Computed values

## theta-Al<sub>2</sub>O<sub>3</sub> in C2/m
HSE results
calculated least direct gap: 6.88 eV
expt.: Al2O3 (α, R-3c): band gap 8.8 eV (300 K)

## Ba<sub>4</sub>N<sub>2</sub>HBr in R-3m
HSE results
calculated least direct gap: 2.05 eV

## TiTe<sub>3</sub> in P2<sub>1</sub>/m
optB86b-vdW results
volume: 26.9 Å³ per atom

## La<sub>2</sub>Rh<sub>2</sub>Sn in C2/c
r²SCAN results
density: 8.51 g/cm³
energy above competing phases: 6 meV/atom
cohesive energy: 5.28 eV/atom
states at Fermi level: 0.68 per eV per atom

## Sr<sub>4</sub>As<sub>2</sub>O in I4/mmm
r²SCAN results
calculated band gap: 1.56 eV

## Y<sub>2</sub>Co<sub>5</sub>B<sub>4</sub> in Fmmm
r²SCAN results
density: 6.96 g/cm³
energy above competing phases: 24 meV/atom
cohesive energy: 5.60 eV/atom
states at Fermi level: 0.29 per eV per atom

## Dy<sub>2</sub>AlS in Cmcm
r²SCAN results
shear modulus: 41 GPa
Young's modulus: 104 GPa

## bonazziite (As<sub>4</sub>S<sub>4</sub>)
HSE06+D3 results
net moment: 0.00 μB per atom